DFT results

Q: What does PET-OMAD-S (machine-learned potential) give for Sn3GeO8 (Cmmm, #65)?
A: The directionally averaged lattice thermal conductivity κL at 300 K is 24.57 W/m-K and the average lattice thermal conductivity of the isotopically pure crystal at 300 K is 25.62 W/m-K.

Task: estimate the PBEsol result for SrCd3C4N8 (R-3m, #166) (remark: doubtful: two programs disagree under PBEsol).
Answer: directionally averaged lattice thermal conductivity κL at 300 K 3.360 W/m-K, κph ∥ c at 300 K 4.039 W/m-K and average lattice thermal conductivity of the isotopically pure crystal at 300 K 3.370 W/m-K

Task: estimate the r2SCAN result for ZrSnO4 (P2_1/c, #14) (remark: doubtful: two programs disagree under PBEsol).
Answer: directionally averaged lattice thermal conductivity κL at 300 K 18.21 W/m-K and average lattice thermal conductivity of the isotopically pure crystal at 300 K 18.58 W/m-K

Task: estimate the rev-vdW-DF2 result for BeSe (P-3m1, #164) (remark: doubtful: two programs disagree under rev-vdW-DF2).
Answer: directionally averaged lattice thermal conductivity κL at 300 K 35.11 W/m-K, phonon thermal conductivity κph in the plane normal to c at 300 K 51.41 W/m-K and average lattice thermal conductivity of the isotopically pure crystal at 300 K 40.38 W/m-K

Q: What does PET-OMAD-S (machine-learned potential) give for CuSi2P3 (Imm2) (at 3 GPa)?
A: The directionally averaged lattice thermal conductivity κL at 300 K is 24.16 W/m-K and the average lattice thermal conductivity of the isotopically pure crystal at 300 K is 24.50 W/m-K.

Q: What does PET-MAD-S 1.6 (machine-learned potential) give for BeTe (F-43m)?
A: The directionally averaged lattice thermal conductivity κL at 300 K is 74.74 W/m-K and the average lattice thermal conductivity of the isotopically pure crystal at 300 K is 124.2 W/m-K.

Q: What does PBEsol give for HfSnO4 (C2/m) (remark: doubtful: two programs disagree under PBEsol)?
A: The directionally averaged lattice thermal conductivity κL at 300 K is 13.18 W/m-K and the average lattice thermal conductivity of the isotopically pure crystal at 300 K is 13.29 W/m-K.

Q: What does PET-OMat-S (machine-learned potential) give for MgTe (F-43m)?
A: The directionally averaged lattice thermal conductivity κL at 300 K is 13.88 W/m-K and the average lattice thermal conductivity of the isotopically pure crystal at 300 K is 14.36 W/m-K.

Q: What does PET-OMAD-S+D3(BJ) (machine-learned potential) give for Al2Te5 (I4/m, #87)?
A: The directionally averaged lattice thermal conductivity κL at 300 K is 2.779 W/m-K, the phonon thermal conductivity κph in the plane normal to c at 300 K is 2.696 W/m-K, the κph ∥ c at 300 K is 2.943 W/m-K and the average lattice thermal conductivity of the isotopically pure crystal at 300 K is 2.824 W/m-K.

Task: estimate the PET-MAD-S 1.6 (machine-learned potential) result for Ge2STe (Cm, #8) (-0.5% biaxial strain in the (001) plane) (remark: doubtful: it relaxed to a cell whose proportions differ from the given one's by over 8%).
Answer: directionally averaged lattice thermal conductivity κL at 300 K 1.914 W/m-K and average lattice thermal conductivity of the isotopically pure crystal at 300 K 1.935 W/m-K

Q: What does r2SCAN give for Li2Ba2BiAs (P-6m2, #187) (remark: doubtful: two programs disagree under PBEsol)?
A: The directionally averaged lattice thermal conductivity κL at 300 K is 1.683 W/m-K, the phonon thermal conductivity κph in the plane normal to c at 300 K is 1.885 W/m-K and the average lattice thermal conductivity of the isotopically pure crystal at 300 K is 1.714 W/m-K.

Q: What does PET-OMat-S (machine-learned potential) give for HgZn3S4 (R3m, #160)?
A: The directionally averaged lattice thermal conductivity κL at 300 K is 2.937 W/m-K, the phonon thermal conductivity κph in the plane normal to c at 300 K is 3.657 W/m-K, the κph ∥ c at 300 K is 1.497 W/m-K and the average lattice thermal conductivity of the isotopically pure crystal at 300 K is 3.006 W/m-K.

Task: estimate the r2SCAN result for NaCa4B3N6 (Im-3m, #229).
Answer: directionally averaged lattice thermal conductivity κL at 300 K 3.635 W/m-K and average lattice thermal conductivity of the isotopically pure crystal at 300 K 3.651 W/m-K

Task: estimate the r2SCAN+D3(BJ) result for Te2Se (R3m, #160) (at 1.5 GPa) (remark: doubtful: two programs disagree under rev-vdW-DF2).
Answer: directionally averaged lattice thermal conductivity κL at 300 K 2.591 W/m-K, phonon thermal conductivity κph in the plane normal to c at 300 K 3.179 W/m-K, κph ∥ c at 300 K 1.414 W/m-K and average lattice thermal conductivity of the isotopically pure crystal at 300 K 2.609 W/m-K

Task: estimate the r2SCAN result for CuBS2 (I-42d, #122).
Answer: directionally averaged lattice thermal conductivity κL at 300 K 11.51 W/m-K, phonon thermal conductivity κph in the plane normal to c at 300 K 10.86 W/m-K, κph ∥ c at 300 K 12.81 W/m-K and average lattice thermal conductivity of the isotopically pure crystal at 300 K 11.67 W/m-K

Task: estimate the PBEsol result for TiGeO4 (Cmmm) (remark: doubtful: two programs disagree under PBEsol).
Answer: directionally averaged lattice thermal conductivity κL at 300 K 17.73 W/m-K and average lattice thermal conductivity of the isotopically pure crystal at 300 K 18.01 W/m-K

Q: What does r2SCAN give for Sr5CaO6 (C2/m, #12) (remark: doubtful: two programs disagree under PBEsol)?
A: The directionally averaged lattice thermal conductivity κL at 300 K is 6.768 W/m-K and the average lattice thermal conductivity of the isotopically pure crystal at 300 K is 6.782 W/m-K.

Task: estimate the PET-OMAD-S+D3(BJ) (machine-learned potential) result for Cd4SeS3 (P-43m, #215).
Answer: directionally averaged lattice thermal conductivity κL at 300 K 7.074 W/m-K and average lattice thermal conductivity of the isotopically pure crystal at 300 K 7.258 W/m-K

In experiments on MgO (Fm-3m), the thermal conductivity is 36 W/(m K) (cubic).
Task: estimate the r2SCAN result for MgO.
Answer: directionally averaged lattice thermal conductivity κL at 300 K 58.81 W/m-K and average lattice thermal conductivity of the isotopically pure crystal at 300 K 67.44 W/m-K

Q: What does PET-MAD-S 1.6 (machine-learned potential) give for wurtzite MgSe (P63mc) (+2.4% biaxial strain in the (10-10) plane)?
A: The directionally averaged lattice thermal conductivity κL at 300 K is 22.87 W/m-K, the phonon thermal conductivity κph in the plane normal to c at 300 K is 22.21 W/m-K, the κph ∥ c at 300 K is 24.18 W/m-K and the average lattice thermal conductivity of the isotopically pure crystal at 300 K is 25.32 W/m-K.

Task: estimate the PET-OMAD-S (machine-learned potential) result for In2Ga2P3As (R3m, #160).
Answer: directionally averaged lattice thermal conductivity κL at 300 K 25.11 W/m-K, phonon thermal conductivity κph in the plane normal to c at 300 K 27.21 W/m-K and average lattice thermal conductivity of the isotopically pure crystal at 300 K 25.45 W/m-K

Task: estimate the PET-OMAD-S (machine-learned potential) result for In2GaP3 (I-4m2).
Answer: directionally averaged lattice thermal conductivity κL at 300 K 35.81 W/m-K, phonon thermal conductivity κph in the plane normal to c at 300 K 39.64 W/m-K and average lattice thermal conductivity of the isotopically pure crystal at 300 K 36.58 W/m-K

Q: What does PBEsol give for CdHgS2 (P3m1) (+2.4% biaxial strain in the (0001) plane) (remark: doubtful)?
A: The directionally averaged lattice thermal conductivity κL at 300 K is 2.732 W/m-K, the phonon thermal conductivity κph in the plane normal to c at 300 K is 3.098 W/m-K, the κph ∥ c at 300 K is 1.999 W/m-K and the average lattice thermal conductivity of the isotopically pure crystal at 300 K is 2.772 W/m-K.

Task: estimate the PBEsol result for Hf3ZrO8 (I-42m, #121).
Answer: directionally averaged lattice thermal conductivity κL at 300 K 3.880 W/m-K, phonon thermal conductivity κph in the plane normal to c at 300 K 4.095 W/m-K, κph ∥ c at 300 K 3.451 W/m-K and average lattice thermal conductivity of the isotopically pure crystal at 300 K 3.884 W/m-K